orthorhombic Mg3CdV4F16 (space group Cmm2, No. 35) by r2SCAN+U → G 36 GPa, Young's modulus E 96 GPa
monoclinic Cs3Al3Sb4 (space group P2_1/c, No. 14) by DFT (r2SCAN) → mean atomic volume 38 Å3/atom
Na9CaZr24N36 (space group P-1) by DFT (r2SCAN) → mean atomic volume 13 Å3/atom
orthorhombic YSn3 (001) (space group Amm2, No. 38) by DFT (r2SCAN) (remark: on the first side of (001), N next to Y, H to Sn and Y) → ΔE‡_diss(NH3*, r²SCAN) 1.52 eV, NH3 dissociation barrier starting from the gas-phase molecule at the r2SCAN level 0.65 eV, DFT-r2SCAN transition-state energy for bond cleavage in NH3 0.65 eV
tetragonal AlTi36N40 (space group P-4, No. 81) by DFT (r2SCAN) → E_form -1.9 eV/atom
rhombohedral Sn2TeI2 (space group R-3m, No. 166) by HSE06+D3 → E_form -0.4 eV/atom
hexagonal Ti5CuAl3 (space group P6_3/mcm, No. 193) by DFT (r2SCAN) → ρ_calc 4.43 g cm⁻³, energy above the convex hull of competing phases 82 meV per atom, crystal binding energy relative to isolated atoms 4.51 eV/atom, N(EF) 0.70 per eV per atom
monoclinic Na4AlSe3 (space group C2/m, No. 12) by hybrid DFT (HSE06) → calculated band gap 2.9 eV
orthorhombic MgV4O8 (011) (space group Imm2, No. 44) by DFT (r2SCAN) → γ_surf 1.0 J m⁻²
tetragonal Cs2Ge2Se5 (space group I-42m, No. 121) by r2SCAN+rVV10, without spin-orbit coupling, at 300 K → m*_DOS,e 0.84 m₀, DOS effective mass md* for holes 1.49 m₀
Cs4NbSbS3 (space group R3m) by r2SCAN+rVV10 → G 6 GPa, Young's modulus E 16 GPa
cubic Ti3VIr2O (111) (space group Fd-3m, No. 227) by DFT-PBEsol → γ_surf 2.5 J m⁻²